Simulation summary

## PdPt2Co3O6 (space group C2/m, #12)
LDA+U results
remark: doubtful: it includes the strain energy of another functional's geometry
ΔH_mix relative to PdCoO2 (R-3m) and PtCoO2 (R-3m): 1.953 meV per atom

## Pd2PtCo3O6 (space group C2/m, #12)
PET-OMAD-S (machine-learned potential) results
ΔH_mix relative to PdCoO2 (R-3m) and PtCoO2 (R-3m): 0.969 meV per atom